First-principles data

optB86b-vdW predicts that a sheet of ordered Sn0.5Ge0.5Se2 [No. 12] (1 layer) has an electron affinity (EA) of 5.7 eV.

DFT (PBE) predicts that a Sn atom occupying an In lattice site in Al1 Ga1 In1 O6 Y1 [No. 146] (1 in 4) (remark: doubtful) has a total spin moment ms of the cell of 0.926 Bohr magnetons.

DFT (PBEsol) predicts that Ag1 Au1 In1 [No. 216] has a mean atomic volume of 22 Å³/atom.

PET-MAD-S 1.6 (machine-learned potential) predicts that Ag1 Cu1 Sn1 [No. 139] has a mean atomic volume of 18 Å³/atom.

PET-OMat-S+D3(BJ) (machine-learned potential) gives the (100) face of ordered Al0.4Ga0.6P [No. 119] (7.8 Å film) a surface formation energy of 1.1 J/m^2.

r2SCAN meta-GGA gives the (11-20) surface of CoCuSn2 [P-3m1] (8.0 Å film) a DOS within ~0.2 eV of EF of 0.720 states/eV per atom.

PET-OMat-S (machine-learned potential) predicts that RuZnB4 [Pmm2] has a lowest ω_opt(Γ) (< 0 if imaginary) of 87.94 cm^-1.

PET-MAD-S 1.6 (machine-learned potential) predicts that N7 Sc6 Y1 [No. 12] has a compression modulus of 185 GPa.